Simulation summary

- SbAlO3 in Cm: r2SCAN+rVV10 (remark: doubtful: it includes the strain energy of another functional's geometry) formation energy -2.37 eV/atom
- C10H6As4Te4 in Fmmm: rVV10 formation energy 0.41 eV/atom
- VPt5 in P4/mmm: r2SCAN meta-GGA formation energy -0.30 eV/atom
- MoTi3NiSi7 in Pmm2: DFT (PBEsol) formation energy -0.24 eV/atom